First-principles data

compound & system & functional & remark & first vertical ionization energy [eV] & adiabatic ionization energy (AIE) [eV] & adiabatic electron affinity (EA_a) [eV] \\
\hline
gaseous TaI3 & name: tantalum triiodide & PBE0-D3(BJ)//ωB97X-D3(BJ) & not checked against measurements; a ground state's spin is unsure & 7.08 & 6.99 & 1.96 \\